* TiN(100) (clean surface), TiCl4 adsorbed on a full inhibitor layer of acetylacetone (enol) (bound by Hacac → C5H7O2* + ½ H2; 3.4 per nm²), 1.78 nm² supercell: transition-state theory on optB88-vdW//r2SCAN+rVV10 (remark: not checked against measurements; the adsorbed precursor is ionized, so this holds only at about one per cell; with estimated vibrations) k_B T² d ln k_des/dT for molecular desorption at 250 °C 0.87 eV, log10 of the molecular desorption rate constant in s⁻¹ at 150 °C 5.8, log10 of the molecular desorption rate constant in s⁻¹ at 250 °C 7.8, log10 of the molecular desorption rate constant in s⁻¹ at 350 °C 9.1
* clean Mo(110), MoOCl4 adsorbed on a full inhibitor layer of acetylacetone (enol) (bound by Hacac → C5H7O2* + ½ H2; 3.3 per nm²), less one molecule per cell,, 1.54 nm² supercell: transition-state theory on r2SCAN+rVV10 (remark: not checked against measurements; with estimated vibrations) k_B T² d ln k_des/dT for molecular desorption at 400 °C 4.25 eV, log10 of the pre-exponential factor for molecular desorption in s⁻¹ at 400 °C 17.6, log10 of the molecular desorption rate constant in s⁻¹ at 250 °C -23.4, log10 of the molecular desorption rate constant in s⁻¹ at 400 °C -14.3, log10 of the molecular desorption rate constant in s⁻¹ at 550 °C -8.5
* OH-terminated amorphous Al2O3 (7.2 OH nm⁻²), MoCl5 adsorbed on a full inhibitor layer of butyltrihydroxysilane (bound by Si(nBu)(OH)3 + OH* → SiC4H11O3* + H2O; 3.6 per nm²), less one molecule per cell,, 1.11 nm² supercell: transition-state theory on HSE06-D3(BJ)//r2SCAN+rVV10 (remark: not checked against measurements; one patch of a glass that a learned potential made; the reference layer relaxed to a lower form; the slab has a lower form; with estimated vibrations) k_B T² d ln k_des/dT for molecular desorption at 400 °C 1.39 eV, log10 of the molecular desorption rate constant in s⁻¹ at 250 °C 3.6, log10 of the molecular desorption rate constant in s⁻¹ at 400 °C 6.6, log10 of the molecular desorption rate constant in s⁻¹ at 550 °C 8.5
* clean Ru(0001), RuO4 adsorbed on a full inhibitor layer of thiophene (bound by thiophene → C4H4S*; 2.5 per nm²), less one molecule per cell,, 1.57 nm² supercell: transition-state theory on optB88-vdW//r2SCAN+rVV10 (remark: not checked against measurements; with estimated vibrations) k_B T² d ln k_des/dT for molecular desorption at 250 °C 3.38 eV, log10 of the molecular desorption rate constant in s⁻¹ at 150 °C -22.6, log10 of the molecular desorption rate constant in s⁻¹ at 250 °C -14.9, log10 of the molecular desorption rate constant in s⁻¹ at 350 °C -9.6
* NH2-functionalized α-cristobalite SiO2(101) (4.9 groups nm⁻²), butanethiol adsorbed, 1.63 nm² supercell: transition-state theory on ωB97M-V//r2SCAN+rVV10 (remark: not checked against measurements; the slab has a lower form; the surface is metastable, as it has a lower form) k_B T² d ln k_des/dT for molecular desorption at 250 °C 0.57 eV, log10 of the molecular desorption rate constant in s⁻¹ at 150 °C 10.2, log10 of the molecular desorption rate constant in s⁻¹ at 250 °C 11.5, log10 of the molecular desorption rate constant in s⁻¹ at 350 °C 12.4, log10 of the molecular desorption rate constant in s⁻¹ at 450 °C 13.0
* OH-terminated amorphous TiO2 (4.1 OH nm⁻²), bis(ethylcyclopentadienyl)ruthenium adsorbed on a full inhibitor layer of acetic acid (bound by AcOH + OH* → C2H3O2* + H2O; 4.1 per nm²), less one molecule per cell,, 1.46 nm² supercell: transition-state theory on rev-vdW-DF2//r2SCAN+rVV10 (remark: not checked against measurements; one patch of a glass that a learned potential made; with estimated vibrations) k_B T² d ln k_des/dT for molecular desorption at 250 °C 0.89 eV, log10 of the molecular desorption rate constant in s⁻¹ at 150 °C 7.6, log10 of the molecular desorption rate constant in s⁻¹ at 250 °C 9.6, log10 of the molecular desorption rate constant in s⁻¹ at 350 °C 11.0
* bare W(110), (cyclopentadienyl)trimethoxohafnium adsorbed on a full inhibitor layer of (dimethylamino)trimethylsilane (bound by SiMe3(NMe2) → SiC5H14N* + ½ H2; 2.0 per nm²), 1.48 nm² cell: transition-state theory on r2SCAN+rVV10 (remark: not checked against measurements; with estimated vibrations) k_B T² d ln k_des/dT for molecular desorption at 250 °C 0.58 eV, log10 of the pre-exponential factor for molecular desorption in s⁻¹ at 250 °C 18.3, log10 of the molecular desorption rate constant in s⁻¹ at 150 °C 11.4, log10 of the molecular desorption rate constant in s⁻¹ at 250 °C 12.7
* non-crystalline Si3N4 with 4.3 surface NH2 and 4.3 surface NH per square nanometer, RuO4 adsorbed on a full inhibitor layer of butylamine (bound by BuNH2 → C4H11N*; 1.7 per nm²), 1.16 nm² supercell: transition-state theory on optB88-vdW//r2SCAN+rVV10 (remark: not checked against measurements; one patch of a glass that a learned potential made; the adsorbed precursor is ionized, so this holds only at about one per cell; the slab has a lower form; with estimated vibrations) k_B T² d ln k_des/dT for molecular desorption at 250 °C 1.23 eV, log10 of the molecular desorption rate constant in s⁻¹ at 150 °C 0.8, log10 of the molecular desorption rate constant in s⁻¹ at 250 °C 3.6, log10 of the molecular desorption rate constant in s⁻¹ at 350 °C 5.5
* amorphous WO3 with 4.1 OH per nm² (a model of tungsten's native oxide), tetrakis(dimethylamido)hafnium adsorbed on a full inhibitor layer of acetic acid (bound by AcOH + OH* → C2H3O2* + H2O; 3.4 per nm²), less one molecule per cell,, 1.46 nm² cell: transition-state theory on r2SCAN+rVV10 (remark: not checked against measurements; one patch of a glass that a learned potential made; with estimated vibrations) k_B T² d ln k_des/dT for molecular desorption at 250 °C 1.51 eV, log10 of the pre-exponential factor for molecular desorption in s⁻¹ at 250 °C 22.4, log10 of the molecular desorption rate constant in s⁻¹ at 150 °C 4.5, log10 of the molecular desorption rate constant in s⁻¹ at 250 °C 7.9, log10 of the molecular desorption rate constant in s⁻¹ at 350 °C 10.2
* Mo native oxide, modeled as a-MoO3 with 4.1 OH/nm², trimethoxy(propyl)silane adsorbed, 1.46 nm² supercell: transition-state theory on rev-vdW-DF2//r2SCAN+rVV10 (remark: not checked against measurements; one patch of a glass that a learned potential made) k_B T² d ln k_des/dT for molecular desorption at 250 °C 0.90 eV, log10 of the molecular desorption rate constant in s⁻¹ at 150 °C 9.0, log10 of the molecular desorption rate constant in s⁻¹ at 250 °C 11.1, log10 of the molecular desorption rate constant in s⁻¹ at 350 °C 12.5
* OH-terminated amorphous HfO2 (6.7 OH nm⁻²), tetrakis(dimethylamido)hafnium adsorbed on a full inhibitor layer of trimethoxy(phenyl)silane (bound by SiPh(OMe)3 + H* → SiC8H11O2* + CH4O; 2.5 per nm²), 1.19 nm² supercell: transition-state theory on r2SCAN+rVV10 (remark: not checked against measurements; one patch of a glass that a learned potential made; with estimated vibrations) k_B T² d ln k_des/dT for molecular desorption at 250 °C 0.74 eV, log10 of the pre-exponential factor for molecular desorption in s⁻¹ at 250 °C 19.1, log10 of the molecular desorption rate constant in s⁻¹ at 150 °C 10.2, log10 of the molecular desorption rate constant in s⁻¹ at 250 °C 11.9, log10 of the molecular desorption rate constant in s⁻¹ at 350 °C 13.1
* clean Cu(111), bis(cyclopentadienyl)cobalt adsorbed on a full inhibitor layer of aniline (bound by aniline → C6H6N* + ½ H2; 5.4 per nm²), less one molecule per cell,, 1.48 nm² supercell: transition-state theory on rev-vdW-DF2//r2SCAN+rVV10 (remark: not checked against measurements; with estimated vibrations) k_B T² d ln k_des/dT for molecular desorption at 250 °C 0.65 eV, log10 of the molecular desorption rate constant in s⁻¹ at 150 °C 8.6, log10 of the molecular desorption rate constant in s⁻¹ at 250 °C 10.2, log10 of the molecular desorption rate constant in s⁻¹ at 350 °C 11.2
* OH-terminated wz-CoO(0001), 5.7 bridge-bonded OH per nm², a model for cobalt's native oxide, tricarbonyl(trimethylenemethane)ruthenium adsorbed, 1.40 nm² supercell: transition-state theory on optB88-vdW//r2SCAN+rVV10 (remark: not checked against measurements; this method nearly closes the oxide's gap) k_B T² d ln k_des/dT for molecular desorption at 250 °C 0.55 eV, log10 of the molecular desorption rate constant in s⁻¹ at 150 °C 10.5, log10 of the molecular desorption rate constant in s⁻¹ at 250 °C 11.7, log10 of the molecular desorption rate constant in s⁻¹ at 350 °C 12.6, log10 of the molecular desorption rate constant in s⁻¹ at 450 °C 13.2